Calculated properties

Crystal; Space group; System; Functional; Remark; Result
an isolated pair of neutral Ne and Os atoms; -; lowest electronic state found, spin-unrestricted; scalar-relativistic r²SCAN; -; "number of excess majority-spin electrons at a distance of 0.6 Å 2; number of excess majority-spin electrons at a distance of 0.7 Å 2; number of excess majority-spin electrons at a distance of 0.8 Å 2; number of excess majority-spin electrons at a distance of 0.9 Å 2; number of excess majority-spin electrons at a distance of 1 Å 2; number of excess majority-spin electrons at a distance of 1.1 Å 2"
α-quartz SiO2; P3221; As on Si's site next to interstitial O, charge 0, spin 1/2, about C1 symmetry, nucleus: Si with 4 O at 1.61 Å, 3.25 Å from the atom with the most spin; PBEsol on HSE06 geometries; the isotropic part lacks core polarization; "isotropic part of the ²⁹Si hyperfine tensor 0.27 MHz; ²⁹Si anisotropic HFCC A_aniso (A∥ = A_iso + 2A_aniso) -0.39 MHz"
perovskite-phase LaYbO₃; -; equilibrium Pnma lattice, pseudocubic a, b, c from shortest to longest, single domain under constant strain at 0 K; DFT (LDA); -; "total (electronic + ionic) dielectric constant along a 37.3; b-axis static dielectric constant 27.5; c-axis static κ 27.5"
reaction CH2C* → CH2* + C* on Mo/Si-terminated tetragonal MoSi2(110); -; -; harmonic transition-state theory on RPBE//rev-vdW-DF2; -; "log10(kf/s⁻¹) at 200 °C -7.2; log10(kf/s⁻¹) at 300 °C -3.6; log10(kf/s⁻¹) at 400 °C -1.2; log10 of the reverse rate coefficient in s⁻¹ per surface site at 300 °C, for unit coverages of the reacting species 1.0"
vanadium aluminium carbide; P6₃/mmc; vacancy-mediated migration of Si, substitutional on the Al site, paired with V_Al; DFT (r2SCAN); "not checked against measurements; activation energies built on it missed their lab check"; "migration energy in the (001) plane 0.91 eV; maximum saddle-point energy of the dopant-moving jumps, with the lowest dopant–vacancy pair as zero 0.67 eV"
pristine Ru(0001); -; reaction HexSH → C6H13S* + H* (HexSH = hexanethiol), cell footprint 1.01 nm²; optB88-vdW//r²SCAN+rVV10; not checked against measurements; ΔEr for forming the adsorbed products from the non-interacting reactants -3.22 eV
dissociation of gas-phase GaH₂Cl⁺ into GaHCl⁺ and H; -; -; ωB97M-V//ωB97X-D3(BJ); not checked against measurements; dissociation energy at 0 K 0.13 eV
the gas-phase dissociative electron attachment e⁻ + SnCl4(NMe3) → SnCl4⁻ + NMe3; -; -; r²SCAN-D4//ωB97X-D3(BJ); not checked against measurements; thermodynamic energy threshold E_thr at 0 K -1.79 eV
dissociation of adsorbed AlHI into AlI* and H* on Al-terminated Al₃Ta(110); -; -; optB88-vdW//rev-vdW-DF2; "this method puts whole depositions too far uphill; the surface itself rearranges"; energy of reaction with all species adsorbed separately 0.54 eV
indium gallium zinc oxide; P2/m; F at an interstitial site, Ga and Zn ordered in rows, charge -1, Cs symmetry, local vibrational mode: the 2nd highest of 3, mostly of atoms other than the defect's F; DFT (r2SCAN); its lab check passed, but had no case like this; harmonic vibrational wavenumber 740 cm-1
isolated system of one neutral neon atom and one neutral lanthanum atom; -; lowest state found, a positive value means La is the positive end of the dipole; scalar-relativistic r²SCAN; -; "dipole moment μ at an interatomic distance of 0.5 Å -0.10 D; dipole moment μ at an interatomic distance of 0.6 Å 3.94 D; dipole moment μ at an interatomic distance of 0.7 Å 5.20 D; dipole moment μ at an interatomic distance of 0.8 Å 4.36 D; dipole moment μ at an interatomic distance of 0.9 Å 3.27 D; dipole moment μ at an interatomic distance of 1 Å 2.12 D"
gas-phase dissociation Cu(acac)(N2) → Cu(N2) + acac; -; acac: acetylacetonato; PBE0-D3(BJ)//ωB97X-D3(BJ); "not checked against measurements; a ligand is only loosely held, with no true bond"; bond dissociation energy at 0 K 4.05 eV
the aqueous cleavage of the Si-O bond of SiH3-OSiH3 (a cluster model of hydrogen silsesquioxane) by water; -; 3 further explicit waters, in pure water, associative path; ωB97M-V/C-PCM//B3LYP-D4; "this method missed its lab check; the change with temperature is unreliable"; "common logarithm of the transition-state theory (TST) rate per bond per second in pure water at 80 °C -2.7; common logarithm of the transition-state theory (TST) rate per bond per second in pure water at 160 °C -1.4"
gas-phase reaction InMe2I → InMe2 + I; -; -; ωB97M-V//PBE0-D3(BJ); not checked against measurements; "BDE at 298 K 299.7 kJ mol⁻¹; reaction Gibbs energy, ΔrG, at T = 298 K and p = 1 bar 260 kJ mol⁻¹; reaction Gibbs energy, ΔrG, at T = 500 K and p = 1 bar 232 kJ mol⁻¹; reaction Gibbs energy, ΔrG, at T = 700 K and p = 1 bar 204 kJ mol⁻¹"
amorphous indium-gallium oxide (2:1 In:Ga); -; "Ga atom (bonded to 5 O; 3.97 Å from the defect) at interstitial H (charge -1; as a hydroxyl; nearest metals Ga at 2.4 Å, In at 2.6 Å, In at 2.6 Å, Ga at 2.8 Å and In at 2.9 Å)"; LAK on r²SCAN geometries; "such values missed their lab check; a learned potential made the glass; metals trap two of the electrons, and in HSE06 such forms are almost never as stable as charge +1"; ⁷¹Ga QCC (C_Q) -5.2 MHz
amorphous In-Ga-Zn oxide (In:Ga:Zn = 3:1:2); -; "O atom (bonded to 1 In, 2 Ga and 1 Zn; 3.12 Å from the defect) at an O vacancy holding two H (charge +2; as one H on metal and a hydroxyl; the missing O was bonded to 2 In and 1 Ga; nearest metals In at 2.1 Å, In at 2.4 Å, Ga at 2.4 Å, Ga at 3.2 Å and Zn at 3.5 Å)"; HSE06 on r²SCAN geometries; "such values missed their lab check; a learned potential made the glass"; ¹⁷O quadrupolar coupling constant C_Q -2.87 MHz
Si3Ge (P-4m2) with In on 0.694% of the Si sites (2.5×10²⁰ cm⁻³); -; ordered alloy, periodic array of neutral dopants, site beside 2 Si and 2 Ge, at the undoped r2SCAN lattice, site symmetry mm2, no spin-orbit coupling; TASK on r²SCAN geometries; "not checked against measurements; another form is close in energy, and other methods may prefer it; the Fermi level is uncertain"; "distance of EF below the VB edge 0.181 eV; EC − EF 0.853 eV"
gas-phase reaction BMe2Cl → BMeCl + Me; -; -; a collision-limit estimate on ωB97M-V//PBE0-D3(BJ); not checked against measurements; "log10 of the upper limit to the high-pressure-limit rate constant (s⁻¹) at 200 °C -30.3; log10 of the upper limit to the high-pressure-limit rate constant (s⁻¹) at 300 °C -21.7; log10 of the upper limit to the high-pressure-limit rate constant (s⁻¹) at 400 °C -15.6"
intermediate in the aqueous cleavage of the Si-Cl bond of Si(SiH3)3-Cl (a cluster model of silicon after a halogen's etch) by HO2⁻ (keeping its O-O bond); -; "3 further explicit waters, etchant at 1 mol/L, associative path; at this point: adduct"; B3LYP-D4/C-PCM; -; "Si–Cl(leaving group) distance 2.546 Å; length of the new Si-O bond 1.894 Å; angle subtended at the central atom by the added group and the leaving group 178 deg"
unimolecular decomposition SiFCl₃⁻ → Cl + SiFCl₂⁻ in vacuum; -; -; ωB97M-V//ωB97X-D3(BJ); not checked against measurements; dissociation energy at 0 K 2.52 eV
the gas-phase dissociation Rh(Me-amd)(C2H4)2⁺ → Rh(C2H4)2 + Me-amd⁺ (rearranged); -; Me-amd: N,N'-dimethylacetamidinato; ωB97M-V//ωB97X-D3(BJ); not checked against measurements; dissociation energy at 0 K 4.71 eV
polar o-phase (Pca21) ZrO₂ (100) film with 6 layers of metal ions and vacuum on both sides; -; polarization axis c, 1×2 in-plane supercell, no surface passivation, 2 Zr replaced by Y plus 1 O vacancy per 51 Å², substitution in the cation layer nearest the surface; PBEsol on r²SCAN+rVV10 geometries; "the same calculation in r2SCAN+rVV10 missed its lab check; the doped film is only metastable; the doped film is only metastable with the dopants in the middle"; segregation energy relative to the middle of the film (negative = favorable) -0.366 eV per Y
zinc monoxide; -; O-site Se, charge +1, spin 1/2, about C1 symmetry, nucleus: O with 4 Zn at 1.92 to 2.00 Å, 3.28 Å from the atom with the most spin; r²SCAN on HSE06 geometries; -; "quadrupolar coupling constant χ of oxygen-17 -1.31 MHz; Voronoi atomic spin population ρ 0.021 electrons"
C₂H₄ on beta-Si₃N₄ (0001) having 6.0 OH/nm² plus 6.0 NH/nm²; -; molecular adsorption, coverage 0.67 nm⁻²; ωB97M-V//r²SCAN+rVV10; "not checked against measurements; the surface is metastable, as it has a lower form"; adsorption energy, defined as E(adsorbate/surface) − E(surface) − E(free adsorbate) -0.30 eV